HSE predicts that interstitial H in amorphous In-Si oxide (In:Si = 14:1) (152-atom sample no. 5, Fermi level at the conduction band minimum, against ½H2) (remark: a learned potential made the glass; not checked against measurements) has a formation energy at the most stable site (charge +1) of -1.68 eV and a formation energy at the most stable site (charge -1, counting only the hydride at -1) of 1.28 eV. HSE predicts that hydrogen interstitial in a-SnO2 (156-atom sample no. 4, Fermi level at the conduction band minimum, against ½H2) (remark: a learned potential made the glass; not checked against measurements; includes a lasting rearrangement of the glass) has a formation energy at the most stable site (charge -1, as a hydroxyl beside two trapped electrons) of -0.84 eV. HSE gives hydrogen interstitial (H_i) in amorphous In-Si oxide with In:Si = 5:1 (155-atom sample no. 6, Fermi level at the conduction band minimum, against ½H2) (remark: a learned potential made the glass; not checked against measurements; includes a lasting rearrangement of the glass) a formation energy at the most stable site (charge -1, as a hydroxyl beside two trapped electrons) of -0.44 eV. HSE06 (relaxed in HSE06) gives interstitial H in amorphous In-Hf oxide (In:Hf = 5:1) (155-atom sample no. 6, Fermi level at the conduction band minimum, against ½H2) (remark: a learned potential made the glass; not checked against measurements; includes a lasting rearrangement of the glass) a formation energy at the most stable site (charge -1, as a hydroxyl beside two trapped electrons) of 0.16 eV.